First-principles data

With LAK on r²SCAN geometries, we obtain for a Zn atom (bonded to 5 O at 1.97 to 2.33 Å) in amorphous indium-zinc oxide (1:5 In:Zn) (pristine structure from quench run 3) (remark: such values missed their lab check; a learned potential made the glass) a C_Q(⁶⁷Zn) of 33.2 MHz.
With r²SCAN with semicore states, we obtain for a Zn atom (bonded to 4 O at 1.92 to 2.06 Å) in amorphous gallium-zinc oxide (1:5 Ga:Zn) (pristine structure from quench run 7) (remark: such values missed their lab check; a learned potential made the glass) a C_Q(⁶⁷Zn) of -12.9 MHz.
Calculations on a Zn atom (bonded to 4 O; to 5 O without the defect; 2.18 Å from the defect) at an O vacancy with two H 3.6 and 3.9 Å away (charge +2; as one H on metal and a hydroxyl; the missing O was bonded to 1 In and 3 Zn; the metals nearest to the vacant site are Zn at 1.7 Å, Zn at 2.2 Å, Zn at 2.2 Å, In at 2.5 Å and Zn at 3.0 Å) in a-InGaZnO (In:Ga:Zn = 2:1:3) with HSE06 on r²SCAN geometries (remark: such values missed their lab check; a learned potential made the glass) yield a C_Q(⁶⁷Zn) of -18.9 MHz.
With r2SCAN meta-GGA, we obtain for a Zn atom (bonded to 5 O; 3.82 Å from the defect) at an O vacancy holding one H (charge -1; as H on metal; the missing O was bonded to 1 In and 3 Zn; nearest metals Zn at 1.9 Å, Zn at 2.0 Å, Zn at 2.1 Å, In at 2.2 Å and Zn at 3.1 Å) in amorphous In-Zn oxide (In:Zn = 1:3) (remark: such values missed their lab check; a learned potential made the glass; it may ionize in a larger cell; metals trap two of the electrons, and in HSE06 such forms are almost never as stable as charge +1) a C_Q(⁶⁷Zn) of 24.9 MHz and a quadrupolar asymmetry of 0.45.
With r2SCAN meta-GGA, we obtain for a Zn atom (bonded to 4 O; 3.54 Å from the defect) at an O vacancy (charge 0; the missing O was bonded to 1 Ga and 3 Zn; nearest metals Zn at 1.7 Å, Zn at 1.8 Å, Zn at 1.9 Å, Ga at 3.0 Å and Zn at 3.2 Å) in amorphous gallium-zinc oxide (1:2 Ga:Zn) (remark: such values missed their lab check; a learned potential made the glass; includes a lasting rearrangement of the glass) a C_Q(⁶⁷Zn) of -41.3 MHz and a quadrupolar asymmetry of 0.69.
Calculations on a Zn atom (bonded to 5 O; 3.86 Å from the defect) at interstitial H (charge -1; as H on metal; nearest metals Zn at 1.6 Å, In at 1.9 Å, Zn at 2.1 Å, Zn at 2.6 Å and Zn at 3.2 Å) in amorphous indium-zinc oxide (1:2 In:Zn) with LAK on r²SCAN geometries (remark: such values missed their lab check; a learned potential made the glass; usually not the lowest form at this charge) yield a C_Q(⁶⁷Zn) of -29.7 MHz.
Calculations on a Zn atom (bonded to 4 O at 1.95 to 2.03 Å) in amorphous Ga-Zn oxide (Ga:Zn = 1:1) (defect-free, quenched sample 5) with LAK on r²SCAN geometries (remark: such values missed their lab check; a learned potential made the glass) yield a C_Q(⁶⁷Zn) of 20.9 MHz.